At the harmonic transition-state theory on rev-vdW-DF2 level, the reaction Ru(dmbd)(CO)3* → Ru(CO)3* + dmbd* on Ru(10-15) precovered with 11.8 H per nm² (1.69 nm² cell, dmbd: 2,3-dimethylbutadiene) (remark: this method missed its lab check on clean surfaces' barriers; DFT didn't follow the whole path; may be too fast, as any rise to the separated fragments isn't counted) shows a log₁₀ of the reaction probability per gas-surface collision at 300 °C, without blocking by the layer of 0.0.